Computed values

rutile SnO2 (space group P42/mnm), Zn on Sn's site next to Zn on Sn's site, charge -3, spin 1/2, about Cs symmetry, nucleus: Sn with 6 O at 2.05 to 2.07 Å, 4.81 Å from the atom with the most spin, mean of 2 alike / r2SCAN on HSE06 geometries (remark: the isotropic part lacks core polarization) / ¹¹⁹Sn isotropic hyperfine parameter 14.5 MHz / axial component b of the tin-119 hyperfine tensor (A∥ = A$_{iso}$ + 2b) -0.76 MHz